Computed values

When Hg2Mg2Se3Te (space group R3m, No. 160) (fixed Cd2Hg2Se3Te cell) is calculated with PET-OMAD-S (machine-learned potential) (remark: without LO-TO splitting), the maximum zone-center phonon frequency (no LO-TO splitting) is 288 cm^-1.